We ran r2SCAN on r2SCAN+rVV10 geometries on a Si atom (in C2H8NSi; bonded to 2 H and N, and to N of the surface) of reacted SiH3(NMe2) (split into C2H8NSi (on Al and N) and H (on Al)) on AlN(10-10) (clean surface) (coverage 1.08 × 10¹⁴ cm⁻²) (remark: other products may be lower) and found that its Bader effective charge of silicon in the ground state is 2.81 e, its Bader charge on core-ionised Si, counting the hole's positive charge is 2.28 e and its extra electrons in the adsorbate's Bader volumes with the core hole relative to the ground state (overestimate of charge transfer) is 0.45.

When a surface Si atom (bonded to 3 N, and to N of the adsorbate; 0.4 Å below the adsorbate-free surface's top heavy atom) beside intact adsorbed NF3 on bare β-Si3N4(0001) (coverage 0.67 per nm²) is calculated with r2SCAN on r2SCAN+rVV10 geometries (remark: the surface is metastable, as it has a lower form; at best metastable, as a reacted form is lower), the Bader effective charge of silicon in the ground state is 2.98 e and the Bader charge on core-ionised Si, counting the hole's positive charge is 2.81 e.

We ran DFT-r2SCAN on a Si atom (bonded to 3 O at 1.63 to 1.65 Å and 1 N at 1.69 Å; bonded to the added N; 2.9 Å into the amorphous SiO2 from the electrode's outer plane) at interstitial N (2.0 Å into the amorphous SiO2 from the electrode's outer plane) in a stack of a-SiO2 between two TaN(001) contacts (4.0 extra O/nm²) (remark: one small model of the interface; atoms move off their sites) and found that its Bader atomic charge QB(Si) in the electronic ground state is 3.31 e and its electron accumulation on the atom upon its core ionization, counted over bands within approx. 1 eV of the Fermi level is 0.00.

When a Si atom (in C4H11O3Si; bonded to 3 O, and to O of the surface) of the adsorbed product of the step O-Si(OEt)3* + H2O → O-Si(OH)(OEt)2* + EtOH (earlier: Si(OEt)4 binds at O-H and loses OEt as EtOH) on amorphous InGaZnO4 with 6.9 OH per nm² (coverage 0.86 per nm²) is calculated with r2SCAN on r2SCAN+rVV10 geometries (remark: one small patch, and a learned potential made the glass; the surface is metastable, as it has a lower form; the product may have lower forms), the Bader effective charge of silicon in the ground state is 3.20 e, the Bader charge on core-ionised Si, counting the hole's positive charge is 3.43 e and the extra electrons in the adsorbate's Bader volumes with the core hole relative to the ground state (overestimate of charge transfer) is 0.27.

When the fluorine–magnesium complex (F_i–Mg_Si) in 4H-silicon carbide (4H host, defect of charge -1 at the Si site having 4 C atoms between 1.88 and 1.89 Å away) is calculated with DFT-r2SCAN, the Si Bader charge (mean of 4 atoms, 3.2 Å from defect centre) is 2.73 e, the net atomic charge from Bader analysis for one Si atom 3.3 Å from the center of the defect is 2.72 e and the C Bader charge (mean of 2 atoms, 3.4 Å from defect centre) is -2.71 e.

We ran r2SCAN on r2SCAN+rVV10 geometries on a Si atom (in H7NSi3; bonded to 3 H and N) of reacted trisilylamine (split into H8NSi3 (on Hf and O) and H (on Hf)) on bare monoclinic-phase HfO2 (001) substrate (coverage 0.95 × 10¹⁴ cm⁻²) (remark: the surface is metastable, as it has a lower form; other products may be lower) and found that its Bader effective charge of silicon in the ground state is 2.71 e, its Bader charge on core-ionised Si, counting the hole's positive charge is 2.04 e and its extra electrons in the adsorbate's Bader volumes with the core hole relative to the ground state (overestimate of charge transfer) is 0.16.

When a surface Si atom (bonded to Si and 4 Ti, and to W of the adsorbate; 0.1 Å below the adsorbate-free surface's top heavy atom) beside reacted WCl5 (split into Cl4W (on Si and Ti) and Cl (on Ti)) on clean (001) face of TiSi2 in the C54 structure (coverage 0.64 × 10¹⁴ cm⁻²) is calculated with r2SCAN on r2SCAN+rVV10 geometries (remark: the thin slab distorts; the surface is metastable, as it has a lower form; other products may be lower), the Bader effective charge of silicon in the ground state is -0.26 e and the Bader charge on core-ionised Si, counting the hole's positive charge is -0.99 e.

We ran DFT-r2SCAN on Mg on Ga's site next to Si on Ga's site in zinc-blende GaP (F-43m) (charge 0, atom: Si with 4 P at 2.24 to 2.29 Å, part of the defect) and found that its ground-state partial charge on silicon from Bader analysis is 1.97 e.

We ran r2SCAN on r2SCAN+rVV10 geometries on a surface Si atom (bonded to 4 Ni and Si, and to O of the adsorbate; level with the adsorbate-free surface's top heavy atom) beside intact adsorbed AlMe2(OiPr) on clean NiSi(010) surface (indexed in Pnma with b as the shortest axis) (coverage 0.44 × 10¹⁴ cm⁻²) (remark: the thin slab distorts; the surface is metastable, as it has a lower form; at best metastable, as a reacted form is lower) and found that its Bader effective charge of silicon in the ground state is 0.93 e and its Bader charge on core-ionised Si, counting the hole's positive charge is 0.23 e.

We ran r2SCAN on r2SCAN+rVV10 geometries on a Si atom (bonded to O and 3 C) of intact adsorbed SiMe3(OMe) on hydroxyl-covered monoclinic ZrO2(-111) with a bridging OH density of 4.5 × 10¹⁴ cm⁻² (coverage 0.75 × 10¹⁴ cm⁻²) (remark: a bond of the surface opens) and found that its Bader effective charge of silicon in the ground state is 2.89 e, its Bader charge on core-ionised Si, counting the hole's positive charge is 2.13 e and its extra electrons in the adsorbate's Bader volumes with the core hole relative to the ground state (overestimate of charge transfer) is 0.10.

We ran r2SCAN on r2SCAN+rVV10 geometries on a Si atom (in Cl4Si2; bonded to 2 Cl and Si, and to O of the surface; one of 2 alike) of reacted Si2Cl6 (split into Cl4Si2 (on Cu and O) and 2 × Cl (on Cu)) on Cu2O(111) (clean surface) (coverage 0.81 × 10¹⁴ cm⁻²) (remark: another termination may be more stable; the surface is metastable, as it has a lower form; other products may be lower) and found that its Bader effective charge of silicon in the ground state is 2.13 e.

When a Si atom (in a molecule with no bond to the surface; bonded to O and 3 C) of intact adsorbed SiMe3(OMe) on (OH + H)/Si(100)-(2×1) (one pair per dimer, all OH on one side of the row) (coverage 0.85 × 10¹⁴ cm⁻²) is calculated with r2SCAN on r2SCAN+rVV10 geometries (remark: the surface is metastable, as it has a lower form), the Bader effective charge of silicon in the ground state is 2.88 e, the Bader charge on core-ionised Si, counting the hole's positive charge is 2.17 e and the extra electrons in the adsorbate's Bader volumes with the core hole relative to the ground state (overestimate of charge transfer) is 0.06.

When the silicon–calcium complex (Si_Ga–Ca_Ga) in beta-gallium(III) oxide (C2/m, No. 12) (charge 0, on the Ga site with 6 O at 1.94 to 2.07 Å and the Ga site with 4 O at 1.84 to 1.87 Å, atom: Si with 4 O at 1.61 to 1.66 Å, part of the defect) is calculated with DFT-r2SCAN, the ground-state partial charge on silicon from Bader analysis is 3.21 e.

When a Si atom (in C8H20N2Si; bonded to H and 2 N, and to 2 Mo of the surface) of reacted SiH2(NEt2)2 (split into C8H21N2Si (on Mo) and H (on Mo)) on bare Mo(110) slab (coverage 0.65 × 10¹⁴ cm⁻²) is calculated with r2SCAN on r2SCAN+rVV10 geometries (remark: other products may be lower), the Bader effective charge of silicon in the ground state is 1.97 e, the Bader charge on core-ionised Si, counting the hole's positive charge is 1.25 e and the extra electrons in the adsorbate's Bader volumes with the core hole relative to the ground state (overestimate of charge transfer) is 1.22.

When a surface Si atom (bonded to O and 2 C, and to O of the adsorbate; 1.2 Å below the adsorbate-free surface's top heavy atom) beside reacted COS (turned into C2H3OS (with CH3 from the slab, on Si)) on trimethylsilylated α-cristobalite SiO2(101) (2.4 OSiMe3/nm², 2.4 OH/nm²) (coverage 0.61 × 10¹⁴ cm⁻²) is calculated with r2SCAN on r2SCAN+rVV10 geometries (remark: one of several forms of this termination; other products may be lower), the Bader effective charge of silicon in the ground state is 2.98 e and the Bader charge on core-ionised Si, counting the hole's positive charge is 2.52 e.

When a surface Si atom (bonded to 2 O and N, and to C of the adsorbate; 1.7 Å below the adsorbate-free surface's top heavy atom) beside reacted CO (turned into CH2NO (with NH2 from the slab, on Si)) on a-Si2N2O with 1.7 NH2/nm², 3.4 OH/nm² and 3.4 NH/nm² (coverage 0.85 × 10¹⁴ cm⁻²) is calculated with r2SCAN on r2SCAN+rVV10 geometries (remark: one small patch, and a learned potential made the glass; the surface is metastable, as it has a lower form; other products may be lower), the Bader effective charge of silicon in the ground state is 3.08 e and the Bader charge on core-ionised Si, counting the hole's positive charge is 2.87 e.